- HfCoNiSi2 (Cccm): SCAN (remark: doubtful: it includes the strain energy of another functional's geometry) formation energy -0.74 eV atom⁻¹
- AgGdOS (P4/nmm): HSE06 formation energy -2.04 eV atom⁻¹
- Ir3Ta (R-3m): rev-vdW-DF2 (remark: doubtful: it includes the strain energy of another functional's geometry) formation energy -0.70 eV atom⁻¹
- BiNiO3 (Pm-3m): RPA@r2SCAN formation energy -0.95 eV atom⁻¹
- LiPdSr2As2 (P-6m2): GGA-PBEsol formation energy -0.98 eV atom⁻¹
- Pb3Cd2ZnV (C2/m): SevenNet-l3i5 (machine-learned potential) (remark: not the ground state) formation energy 0.27 eV atom⁻¹
- PbCd2SSe2 (Imm2): TPSS formation energy -0.50 eV atom⁻¹
- NiPtZr3Hf3 (R3): RPA@r2SCAN formation energy -0.28 eV atom⁻¹
- Zr2C (P-3m1): RPA@r2SCAN formation energy -0.68 eV atom⁻¹
- Pd6CrW (Pmm2): r²SCAN formation energy -0.10 eV atom⁻¹
- Ni5Ag3In4 (P3m1): GGA-PBEsol formation energy 0.01 eV atom⁻¹
- Sn3Ge5 (P-43m): PET-OMat-S (machine-learned potential) formation energy 0.04 eV atom⁻¹
- InGa2AlP4 (I-4): MACE-MPA-0 (machine-learned potential) formation energy -0.42 eV atom⁻¹
- ZrAl2BaO6 (R32): r2SCAN+rVV10 formation energy -3.23 eV atom⁻¹
- Ba2KO6I (R-3): SevenNet-l3i5 (machine-learned potential) formation energy -1.78 eV atom⁻¹
- VZr3Se8 (R-3m): r2SCAN+rVV10 formation energy -1.34 eV atom⁻¹
- Al2CaSb (P4/mmm): HSE06 formation energy -0.23 eV atom⁻¹
- MgBa5 (C2/m): r²SCAN formation energy 0.02 eV atom⁻¹
- Ni2PtFe5 (I4/mmm): RPA@PBEsol (remark: doubtful: it includes the strain energy of another functional's geometry) formation energy -0.12 eV atom⁻¹
- Al2Cu2SeTe3 (C2): SevenNet-0 (machine-learned potential) formation energy -0.43 eV atom⁻¹
- Cu5Mn (Amm2): r²SCAN (remark: not the ground state) formation energy 0.03 eV atom⁻¹
- Al5ScZr12N6 (P-62m): PET-OMat-S (machine-learned potential) formation energy -1.09 eV atom⁻¹
- Cr4Zn2CS (P-3m1): GGA-PBEsol (remark: not the ground state) formation energy -0.01 eV atom⁻¹
- AgPd3AuNi (P-6m2): AM05 (remark: doubtful: it includes the strain energy of another functional's geometry) formation energy 0.18 eV atom⁻¹